Task: estimate the rev-vdW-DF2 result for TiNBr_ad → TiN_ad + Br_ad on the (100) facet of TiN terminated by both N and Ti.
Answer: Ti–Br distance in the transition state, breaking bond 4.10 Å, imaginary frequency of the transition state (magnitude, rigid slab) 15 cm-1, net Bader charge on the adsorbate in the activated complex -0.70 e and zero-point vibrational energy correction to the forward reaction barrier -0.01 eV

Q: What does r²SCAN-D4//ωB97X-D3(BJ) give for gaseous Si(NCO)3 (name: tris(isocyanato)silicon) (remark: not checked against measurements)?
A: The vertical ionization potential is 8.60 eV, the adiabatic ionization potential is 7.40 eV, the vertical EA is 1.71 eV, the AEA is 2.59 eV and the VDE (anion) is 3.47 eV.

Q: What does DFT (r2SCAN) give for a Zn atom (bonded to 4 O; 2.54 Å from the defect) at interstitial H (charge +1; as a hydroxyl; nearest metals Zn at 2.4 Å, Zn at 2.4 Å, Zn at 2.5 Å, Zn at 2.9 Å and Zn at 2.9 Å) in amorphous In-Zn mixed oxide with a molar In-to-Zn ratio of 1:3 (remark: not checked against measurements; a learned potential made the glass; without the cell's charged background, about 0.2 eV higher per unit of positive charge; with the core hole its sign may differ)?
A: The initial-state zinc 1s core-electron binding energy minus its mean value in the film without defects is 0.15 eV and the Zn 1s binding energy shift in the initial-state approximation, relative to the same atom without the defect is 0.41 eV.

Task: estimate the ωB97M-V with measured sublimation enthalpies and rev-vdW-DF2's formation energy of the solid result for the reaction Ti(C6H6)2(g) + Al(CH3)3(g) + 39/2 H2(g) → TiAl(s) + 15 CH4(g) (remark: this method missed its lab check).
Answer: enthalpy change of the reaction at 298 K -14.88 eV

Q: What does ωB97M-V/SMD//B3LYP-D4 give for the aqueous cleavage of the B-N bond of B(OH)2-NHSiH3 (a cluster model of SiBN) by water (helped by H3PO4) (3 further explicit waters, etchant at 1 mol/L, associative path) (remark: this method missed its lab check)?
A: The electronic energy of the exit-channel complex relative to the separated-reactant asymptote is -77.8 kJ/mol.

Q: What does DD-r²SCAN give for an interstitial Mo atom in diamond cubic silicon in No. 227 (net spin 1 μB at charge +1 and 0 μB at charge 0)?
A: The transition level ε(+1/0) measured from the VBM is 0.28 eV and the transition level ε(+1/0) measured down from the CBM is 0.87 eV.
In the lab, Si (Fd-3m) shows a defect level above the valence band of 0.28 eV (single crystal, for Mo, single donor, interstitial Mo, average of several groups' results) and a defect level above the valence band of 0.28 eV (for Mo, donor, interstitial).

Task: estimate the DFT (r2SCAN) result for Ag migration by the interstitial mechanism in bixbyite In2O3 in Ia-3 (path: the lowest for long-range travel, charge +1) (remark: not checked against measurements).
Answer: lowest principal component of the activation elastic dipole tensor, transition state minus the orientation average of the ground state (positive if the crystal expands) 0.3 eV, middle eigenvalue of ΔP = P_saddle − ⟨P_ground state⟩, with ⟨ ⟩ the average over orientations (positive for lattice expansion) 5.9 eV and largest principal value of the saddle-point elastic dipole tensor relative to the orientationally averaged ground-state dipole tensor (positive for lattice expansion) 6.7 eV

Task: estimate the PBE0-D3(BJ)//ωB97X-D3(BJ) result for the gas-phase ion-pair formation e⁻ + SnCl2(py) → SnCl(py)⁺ + Cl⁻ + e⁻ (py: pyridine) (remark: not checked against measurements).
Answer: 0 K thermochemical threshold energy 6.28 eV

Task: estimate the RPBE//rev-vdW-DF2 result for the reaction SiCl2N(CH3)2* → SiClN(CH3)2* + Cl* on Si-terminated PtSi(011) (axes b < a < c) (remark: not checked against measurements).
Answer: reaction energy with each species adsorbed separately -0.43 eV

Task: estimate the rev-vdW-DF2 with HSE06 band edges result for O replacing S in hexagonal cadmium sulphide (with the pure elements as reservoirs) (remark: not checked against measurements).
Answer: defect formation energy E^f for a mid-gap Fermi level -0.66 eV and energetically most favorable charge state, Fermi level halfway between VBM and CBM 0.00 e

Q: What does DFT (PBEsol) give for polar orthorhombic (Pca21) HfO2 with Ta on 6.25% of the cation sites and N on 3.12% of the anion sites (stress-free, one quasi-random Hf30Ta2O62N2 cell, uniform polarization reversal through the tetragonal structure) (remark: the same calculation in r2SCAN+rVV10 missed its lab check; the tetragonal structure is distorted; real films switch at far lower fields)?
A: The Ec,int from the path's maximum slope, forward direction is 18.2 MV/cm and the backward intrinsic coercive field (maximum-slope estimate from the switching path) is 20.4 MV/cm.

Task: estimate the harmonic transition-state theory on RPBE//rev-vdW-DF2 result for the reaction CH3C(CH)CH2* + O* → CH3C(CH)CH* + OH* on Mo(110).
Answer: log10 of the site-normalized forward rate constant in s⁻¹ at unit coverages, 200 °C -0.2, log10 of the site-normalized forward rate constant in s⁻¹ at unit coverages, 300 °C 2.1, log10 of the site-normalized forward rate constant in s⁻¹ at unit coverages, 400 °C 3.8 and log10 of the reverse rate coefficient in s⁻¹ per surface site at 300 °C, for unit coverages of the reacting species 7.7

Q: What does HSE06 on r²SCAN geometries give for a Ga atom (bonded to 5 O; 3.80 Å from the defect) at an O vacancy holding one H (charge +1; as H on metal; the missing O was bonded to 1 In and 2 Zn; nearest metals Zn at 1.8 Å, In at 2.2 Å, Zn at 2.3 Å, In at 2.8 Å and Ga at 3.1 Å) in InGaZnO₄ quenched into the amorphous state at 270 K ps⁻¹ (remark: such values missed their lab check; a learned potential made the glass; includes a lasting rearrangement of the glass)?
A: The ⁷¹Ga NMR quadrupolar coupling parameter C_Q is 14.2 MHz.

Task: estimate the DFT (PBEsol) result for ZrO₂ in the tetragonal P42/nmc structure with Sc replacing 6.25% of the cations, charge-balanced by vacancies on 1.56% of the O sites (clamped to the polar phase's (001) plane at -1% biaxial strain, in its own lowest orientation, one quasi-random Zr30Sc2O63 cell) (remark: the same calculation in r2SCAN+rVV10 missed its lab check).
Answer: mean strain-clamped static permittivity, electronic plus ionic 45.1, ε⊥ at constant strain (4-fold axis in-plane) 59.1, lowest principal static dielectric constant at constant strain 20.6, intermediate principal low-frequency dielectric constant at constant strain, ionic plus electronic 53.7 and largest principal static dielectric constant at fixed strain 60.9

Q: What does r²SCAN+rVV10 give for a single S atom interacting with a perfect free-standing monolayer of 1H-WS₂ (at the transition state for passing through) (remark: bonds of the sheet break open; the guest pulls one of the sheet's atoms from its place; changing places with one of the sheet's atoms may be far easier; changing places with one of the sheet's atoms is probably far easier)?
A: The harmonic frequency of the adsorbate's highest mode (frozen substrate) is 566 cm-1, the frozen-sheet ν̃_harm of the 2nd highest guest mode is 529 cm-1 and the harmonic wavenumber of the guest with the sheet held still (3rd highest mode, negative if imaginary) is -109 cm-1.

Q: What does TASK on r²SCAN+rVV10 geometries give for 2H-MoS₂ (P63/mmc) with a substitutional P_S density of 7.7×10²⁰ cm⁻³ (2.08% of the S sublattice) (bulk layered crystal, periodic array of neutral dopants, at the undoped r2SCAN+rVV10 lattice, no spin-orbit coupling) (remark: not checked against measurements)?
A: The doped-to-undoped band velocity ratio at the Fermi surface, corrected for supercell band folding is 0.96, the spectral weight of the unfolded band at the Fermi surface is 81 %, the proportion of the band's wavefunction weight on P sites at E = EF is 6.7 % and the replaced-atom character of the undoped band at the Fermi surface is 0.7 %.

Q: What does DFT (r2SCAN) give for a Zn atom (bonded to 5 O; 2.88 Å from the defect) at interstitial H (charge +1; as a hydroxyl; nearest metals Zn at 2.5 Å, In at 2.6 Å, Ga at 2.7 Å, In at 2.8 Å and Zn at 2.9 Å) in amorphous phase of In-Ga-Zn-O with 1:1:4 cation stoichiometry (remark: such values missed their lab check; a learned potential made the glass)?
A: The QCC C_Q for Zn-67 is 12.0 MHz and the quadrupolar asymmetry is 0.61.

Task: estimate the HSE06-D3(BJ)//r²SCAN+rVV10 result for the reaction O-H* + ZrCp(NMe2)3 → O-Zr(C5H5)(NMe2)2* + HNMe2 (first ligand exchange) on amorphous Ta₂O₅ with an areal OH density of 4.7 groups/nm² (1.27 nm² cell) (remark: not checked against measurements; one patch of a glass that a learned potential made).
Answer: precursor-state adsorption energy before reaction (negative = bound) -1.66 eV, overall reaction energy, from separated reactants to separated products -2.00 eV, energy of the separated products relative to the separated reactants, at the best site found -2.13 eV, product-complex energy relative to the separated reactants (products adsorbed, not yet desorbed) -2.90 eV and ΔE_des of the gaseous product 0.90 eV

Task: estimate the HSE06//r²SCAN+rVV10 result for AlN(10-10), with one F on each top Al and one H on each top N, after adsorbing 2.2 HF per nm² (0.93 nm² cell) (remark: a rebuilt layer, which a real surface needn't reach).
Answer: vacuum-referenced VBM of the slab's upper half -7.03 eV and local LUMO energy in the slab's upper half (vacuum level as zero) -1.82 eV

Task: estimate the LAK on r²SCAN geometries result for an O atom (bonded to 1 In and 2 Ga; 2.74 Å from the defect) at an O vacancy holding two H (charge +2; as one H on metal and a hydroxyl; the missing O was bonded to 2 In and 1 Ga; nearest metals Ga at 1.8 Å, In at 2.2 Å, In at 2.4 Å, Ga at 3.4 Å and Zn at 3.5 Å) in amorphous phase of In-Ga-Zn-O with 3:1:2 cation stoichiometry (remark: such values missed their lab check; a learned potential made the glass).
Answer: ¹⁷O quadrupolar coupling constant C_Q 4.05 MHz

Task: estimate the HSE06 (relaxed in HSE06) result for an interstitial N₂ molecule in a-InZnO with In:Zn = 1:2 (at a site beside a void where it rests at charge 0 as an N2 molecule, with N bonded to Zn at 2.07 Å, and N bonded to In at 2.62 Å, Fermi level at the conduction band minimum, against N2 gas) (remark: a learned potential made the glass; not checked against measurements; without dispersion; one site in one model).
Answer: formation energy in charge state 0 1.49 eV

Q: What does DD-RSH-CAM give for Cl replacing O in ferroelectric lithium tantalate in No. 161?
A: The dNN(Cl–Li) at q = +1 is 2.19 Å, the distance of the Cl atom from the lattice site, charge +1 is 0.39 Å, the dNN(Cl–Li) at q = 0 is 2.19 Å and the distance of the Cl atom from the lattice site, charge 0 is 0.41 Å.

Task: estimate the RPBE//rev-vdW-DF2 result for the decomposition of chemisorbed or physisorbed AlHI to surface-bound AlI and H on Al/Co-terminated CoAl(110).
Answer: activation energy from the adsorbed reactant 0.02 eV

Task: estimate the harmonic transition-state theory on rev-vdW-DF2 result for CCCHCCHCC* dissociation into CCHCCHCC* and C* on Ru(101̄5) (remark: this method missed its lab check on barriers; the barrier may be too low, as DFT didn't follow the whole path).
Answer: log10(kf/s⁻¹) at 200 °C -0.2, log10(kf/s⁻¹) at 300 °C 2.0, log10(kf/s⁻¹) at 400 °C 3.6 and log10 of the reverse rate coefficient in s⁻¹ per surface site at 300 °C, for unit coverages of the reacting species 0.1

Task: estimate the ωB97X-D3(BJ) result for gaseous AuCl2 (name: gold dichloride).
Answer: harmonic wavenumber of normal mode 1 of 4 in order of increasing frequency 51 cm-1, harmonic wavenumber of normal mode 2 of 4 in order of increasing frequency 52 cm-1, harmonic wavenumber of normal mode 3 of 4 in order of increasing frequency 388 cm-1 and harmonic wavenumber of normal mode 4 of 4 in order of increasing frequency 426 cm-1

Q: What does hybrid DFT (HSE06) give for Ni3Si in Pm-3m (remark: not checked against measurements; this method has a lower state, which isn't used)?
A: The ρ₀λ product (constant mean free path approximation) is 32.6 ×10⁻¹⁶ Ω m².

Q: What does DFT (PBEsol) give for a lone Mo ad-atom on Pt(111) (remark: the same calculation in r2SCAN+rVV10 missed its lab check on barriers)?
A: The Ed (hopping, easiest direction) is 0.427 eV.

Q: What does RPBE//rev-vdW-DF2 give for AlH(CH3)2Br adsorbed on Al/Sc-terminated Al3Sc(111) (remark: the same calculation in rev-vdW-DF2 missed its lab check; some starts fell apart, so it may be short-lived)?
A: The formation energy taking Al(s), HBr(g), CH₄(g) and H₂(g) as the reference states is -0.40 eV.

Q: What does rev-vdW-DF2 give for the Si-terminated NiSi₂(111) surface with one Si atom at 4.6 Å depth replaced by Br (remark: this method missed its lab check on pure metals)?
A: The substitutional formation energy E_f (μ_Br from gaseous HBr minus 1/2 H₂, μ_Si from bulk solid Si) is 3.10 eV.

Q: What does DD-r²SCAN give for an interstitial Ni atom in wurtzite gallium(III) nitride (in its lowest form at each charge) (remark: not checked against measurements)?
A: The transition level ε(+2/+1) measured from the VBM is 1.71 eV, the dε(+2/+1)/dP, referenced to the VBM is 8 meV/GPa and the pressure derivative of the (+2/+1) level depth below the conduction-band minimum is 30 meV/GPa.

Q: What does hybrid DFT (HSE06) give for w-GaN:Sc with Sc at 16.7% of cation sites, filling adjacent (0001) cation layers successively (stress-free, Ga40Sc8N48 cell) (remark: not checked against measurements)?
A: The longitudinal wave velocity along the c axis at constant electric displacement is 7.87 km s⁻¹.

Task: estimate the r²SCAN+rVV10 result for monoclinic (P21/c) ZrO2 with Sr on 3.12% of the cation sites and compensating vacancies on 1.56% of the O sites (clamped to the polar phase's (001) plane at 0% biaxial strain, in its own lowest orientation, one quasi-random Zr31SrO63 cell).
Answer: β 98.4 deg, volume/cation 35.00 Å^3 and σ∥ (mean in-plane stress, tensile positive) -0.9 GPa